1. Mg2Zn3S5 in Imm2, #44: DFT-r2SCAN unit-cell edge length a 3.881 angstrom, length of lattice vector b 19.50 angstrom, unit-cell parameter c 5.487 angstrom
2. Lu2Ge2O7 in C2/m, #12, N incorporated on the O sublattice (N_O) (site 3 of 3), 1 in 21: DFT-HSE06 unit-cell edge length a 6.885 angstrom, length of lattice vector b 9.061 angstrom, unit-cell parameter c 4.958 angstrom, average nearest-neighbor distance at the doped site 1.811 angstrom, relative change in volume per atom 0.545 %
3. Ti2Mo2S5Se3 in P3m1, #156: r²SCAN+D3(BJ) unit-cell edge length a 3.294 angstrom, unit-cell parameter c 24.84 angstrom
4. Cu3AsS4 in Pmn21, #31, In incorporated on the Cu sublattice (In_Cu) (site 2 of 2), 1 in 12: DFT-PBEsol unit-cell edge length a 7.476 angstrom, length of lattice vector b 6.411 angstrom, unit-cell parameter c 6.160 angstrom, mean distance between the dopant and its 4 nearest neighbours 2.471 angstrom, relative change in volume per atom 4.247 %
5. Hf3Ti2C5 in Immm, #71: DFT-r2SCAN unit-cell edge length a 3.198 angstrom, length of lattice vector b 4.536 angstrom, unit-cell parameter c 15.97 angstrom, mass per unit volume 9.910 g/cm^3, average nearest-neighbor distance 2.231 angstrom, minimum distance between any two atoms 2.193 angstrom
6. Hf3Zr3AuSb2 in P31m, #157, Bi incorporated on the Sb sublattice (Bi_Sb), 1 in 6: DFT-r2SCAN unit-cell edge length a 7.761 angstrom, unit-cell parameter c 3.793 angstrom, mean distance between the dopant and its 9 nearest neighbours 3.034 angstrom, relative change in volume per atom 0.587 %
7. Ti2FeIr2PdGa2 in P-4m2, #115: DFT-r2SCAN unit-cell edge length a 4.073 angstrom, unit-cell parameter c 6.700 angstrom, mass per unit volume 11.68 g/cm^3, average nearest-neighbor distance 2.605 angstrom, mean bond length at the Ga site for 14-fold coordination 2.808 angstrom
8. Cu2ZnSiS3Se in Cm, Cd substituting for Cu, 1 in 8: DFT-r2SCAN unit-cell edge length a 7.650 angstrom, length of lattice vector b 7.578 angstrom, unit-cell parameter c 6.534 angstrom, mean distance between the dopant and its 4 nearest neighbours 2.531 angstrom, relative change in volume per atom 3.490 %
9. Y2Pt4Al3Sn in C222, #21, Co incorporated on the Pt sublattice (Co_Pt) (site 1 of 3), 1 in 12: DFT-PBEsol unit-cell edge length a 5.866 angstrom, length of lattice vector b 5.866 angstrom, unit-cell parameter c 10.74 angstrom, mean distance between the dopant and its 4 nearest neighbours 2.393 angstrom, relative change in volume per atom -0.908 %
10. In7GaP4As4 in Pmm2, #25, Se incorporated on the As sublattice (Se_As) (next to 4 In), 1 in 8: DFT-r2SCAN unit-cell edge length a 8.456 angstrom, length of lattice vector b 8.427 angstrom, unit-cell parameter c 5.986 angstrom, mean distance between the dopant and its 4 nearest neighbours 2.734 angstrom, relative change in volume per atom 1.342 %
11. AgInSe2 in R-3m, #166, W incorporated on the In sublattice (W_In), 1 in 7: DFT-r2SCAN unit-cell edge length a 3.971 angstrom, unit-cell parameter c 19.68 angstrom, mean distance between the dopant and its 6 nearest neighbours 2.571 angstrom, relative change in volume per atom -0.725 %
12. GdAg2 in I4/mmm, Zr substituting for Gd, 1 in 9: DFT-PBEsol unit-cell edge length a 3.677 angstrom, unit-cell parameter c 9.173 angstrom, mean distance between the dopant and its 10 nearest neighbours 2.969 angstrom, relative change in volume per atom -1.442 %
13. Ca2PtAu in Amm2, #38, Pd incorporated on the Pt sublattice (Pd_Pt), 1 in 6: DFT-r2SCAN unit-cell edge length a 4.471 angstrom, length of lattice vector b 3.971 angstrom, unit-cell parameter c 10.79 angstrom, mean distance between the dopant and its 9 nearest neighbours 3.028 angstrom, relative change in volume per atom 0.261 %
14. ZrTiSi, film with its surfaces parallel to the (001) planes, about 7 Å thick (on the ordered crystal's own axes): DFT-PBEsol unit-cell edge length a 3.735 angstrom, average nearest-neighbor distance 2.670 angstrom, thickness between the outermost atoms 4.977 angstrom
15. Pd8AgZn2 in Immm: DFT-r2SCAN unit-cell edge length a 4.057 angstrom, length of lattice vector b 6.909 angstrom, unit-cell parameter c 11.96 angstrom, mass per unit volume 10.80 g/cm^3, average nearest-neighbor distance 2.627 angstrom, minimum distance between any two atoms 2.562 angstrom
16. HfSnO4 in I-4m2, #119, In incorporated on the Hf sublattice (In_Hf), 1 in 5: DFT-r2SCAN unit-cell edge length a 3.987 angstrom, unit-cell parameter c 10.54 angstrom, mean distance between the dopant and its 6 nearest neighbours 2.168 angstrom, relative change in volume per atom 0.953 %